DFT results

thallium lead triiodide (TlPbI3) (space group Cmcm, No. 63) by HSE06 + SOC -> S (undoped, 900 K) -684 μV/K
In2AsP(001) covered by nickel germanide by r2SCAN -> interfacial energy γ 1.00 J m-2
F-43m BN(100) on Pnma CsPbBr3(010) by r²SCAN+rVV10 with HSE06 band edges (remark: this method missed its lab check) -> conduction band step from CsPbBr3 to BN 3.67 eV
KMgPaTe3 (space group P21/m) by r²SCAN+rVV10 -> potassium electric field gradient (Vzz) 0.51 ×10²¹ V/m², η of the EFG at K 0.41, magnesium electric field gradient (Vzz) -0.51 ×10²¹ V/m², η of the EFG at Mg 0.95
melt-quenched amorphous Al0.74La0.17Si0.09O1.55 by r²SCAN+U with HSE06's shift (remark: a learned potential made the glass) -> computed Tauc gap 6.050 eV, optical constant n at 633 nm 1.736
GaAlSb2 (space group P-4m2), Sb on Ga's site by DD-RSH-CAM (remark: further charges may be stable) -> ZPL energy for hole capture by the 0 charge state 0.67 eV, Franck-Condon shift dFC for capture of a hole by a center of charge 0 0.10 eV, ⟨ħω⟩ (h⁺ capture, initial q = 0) 23 meV, vertical emission energy for radiative hole capture by the 0 state 0.57 eV, luminescence band width at room temperature for capture of a hole by the defect with charge 0 0.18 eV
In3AlP4 (space group P-43m) by r2SCAN -> hole effective mass including the polaron correction 0.62 m0
K2Al2Sb2O7 (space group P-3m1), at 300 K by r2SCAN -> percentage contribution of four-phonon processes to the scattering of heat-carrying phonons 17, wave-like tunneling share of κL in percent 14
β-Ga2O3 (space group C2/m), Ge on Ga's site next to a vacancy of O by PBE0 -> (+1/-1) level relative to the valence band maximum 4.56 eV
Mn2Pd2PtAu2 (space group C2/m) by r²SCAN + SOC -> magnetocrystalline anisotropy constant 1.74 MJ/m³, MCA energy 0.59 meV per magnetic atom
CaMn2AsO4 (space group C2, No. 5) by HSE06 -> largest unsigned sphere-projected magnetic moment among manganese sites 4.09 μB
Hg2CdS3 (space group Cmc21, No. 36) by r²SCAN+rVV10 -> Hg root mean square displacement (1D RMSD) at 0 K 0.049 angstrom, Cd root mean square displacement (1D RMSD) at 0 K 0.048 angstrom, S root mean square displacement (1D RMSD) at 0 K 0.055 angstrom